Computed values

At the LAK on r²SCAN geometries level, an O atom (bonded to 3 In and 1 Zn; 3.14 Å from the defect) at interstitial H (charge +1; as a hydroxyl; nearest metals Zn at 2.4 Å, In at 2.6 Å, In at 2.8 Å, In at 2.8 Å and In at 3.4 Å) in amorphous InZnO_x (In/Zn = 2/1) (remark: such values missed their lab check; a learned potential made the glass; includes a lasting rearrangement of the glass; the sign means little, as η is near 1) shows a ¹⁷O quadrupolar coupling constant C_Q of 3.31 MHz.

According to HSE06 on r²SCAN geometries, an O atom (bonded to 4 In; 3.38 Å from the defect) at an O vacancy (charge 0; the missing O was bonded to 3 In and 1 Zn; nearest metals In at 2.1 Å, In at 2.1 Å, Zn at 2.6 Å, In at 2.9 Å and Zn at 3.7 Å) in In-Ga-Zn oxide (amorphous, 10:1:1 metal atomic ratio) (remark: such values missed their lab check; a learned potential made the glass; the sign means little, as η is near 1) has a ¹⁷O quadrupolar coupling constant C_Q of -2.67 MHz.

According to DFT-r2SCAN, an O atom (bonded to 2 Ga and 1 Zn; 2.93 Å from the defect) at two interstitial H from a split H2 (charge 0; as one H on metal and a hydroxyl; the metals nearest to either H are Ga at 1.6 Å, Ga at 2.4 Å, Ga at 2.5 Å, Zn at 2.8 Å and Ga at 3.0 Å) in amorphous GaZnO_x (Ga/Zn = 5/1) (remark: such values missed their lab check; a learned potential made the glass) has a ¹⁷O quadrupolar coupling constant C_Q of 4.37 MHz and a quadrupolar asymmetry parameter ηQ of 0.65.

At the LAK on r²SCAN geometries level, an O atom (bonded to 1 In and 3 Ga; to 1 In and 2 Ga without the defect; 3.40 Å from the defect) at an O vacancy (charge 0; the missing O was bonded to 3 Ga; nearest metals Ga at 1.6 Å, Ga at 2.5 Å, Zn at 2.6 Å, Ga at 2.6 Å and Ga at 3.3 Å) in amorphous In-Ga-Zn oxide (In:Ga:Zn = 1:3:2) (remark: such values missed their lab check; a learned potential made the glass) shows a ¹⁷O quadrupolar coupling constant C_Q of 2.01 MHz.

According to r²SCAN with semicore states, an O atom (bonded to 1 In and 2 Ga at 1.84 to 2.10 Å) (the lower in coupling of 2 such) in In-Ga-Zn oxide (amorphous, 2:3:1 metal atomic ratio) (defect-free, quenched sample 4) (remark: such values missed their lab check; a learned potential made the glass; the sign means little, as η is near 1) has a ¹⁷O quadrupolar coupling constant C_Q of -5.05 MHz.

According to r²SCAN with semicore states, an O atom (bonded to 3 Ga at 1.88 to 1.99 Å) in amorphous In-Ga oxide (In:Ga = 1:2) (defect-free, quenched sample 3) (remark: such values missed their lab check; a learned potential made the glass) has a ¹⁷O quadrupolar coupling constant C_Q of 5.47 MHz.

At the HSE06 on r²SCAN geometries level, an O atom (bonded to 3 Ga; 3.26 Å from the defect) at an O vacancy (charge +2; the missing O was bonded to 3 Ga; nearest metals Ga at 1.8 Å, Ga at 2.0 Å, Ga at 2.3 Å, Ga at 2.5 Å and Ga at 3.2 Å) in amorphous In-Ga oxide (In:Ga = 1:5) (remark: such values missed their lab check; a learned potential made the glass; includes a lasting rearrangement of the glass) shows a ¹⁷O quadrupolar coupling constant C_Q of 6.64 MHz.

At the LAK on r²SCAN geometries level, an O atom (bonded to 1 In, 2 Ga and 1 Zn; 3.36 Å from the defect) at an O vacancy holding one H (charge -1; as H on metal; the missing O was bonded to 1 In and 2 Zn; nearest metals Zn at 1.7 Å, Zn at 1.9 Å, In at 2.3 Å, Ga at 3.3 Å and Ga at 3.7 Å) in In-Ga-Zn oxide (amorphous, 1:2:1 metal atomic ratio) (remark: such values missed their lab check; a learned potential made the glass; metals trap two of the electrons, and in HSE06 such forms are almost never as stable as charge +1) shows a ¹⁷O quadrupolar coupling constant C_Q of 2.20 MHz.